Computed values

Q: What does DFT-LDA give for RuCuAl (space group F-43m) (remark: doubtful: it includes the strain energy of another functional's geometry)?
A: The ΔHf is 0.24 eV/atom.